When a film, in (110) orientation, of Ca₂SrF₆ (parent-cubic {111} orientation, thickness of about 10 Å, with replacement of the outermost fluorine by bromine) is calculated with r2SCAN meta-GGA, the calculated band gap is 4.7 eV.

We ran rVV10 on BiScSb₂Te₆ in No. 8 (remark: doubtful) and found that its hole mass (harmonic mean over directions) is 0.693 m_e.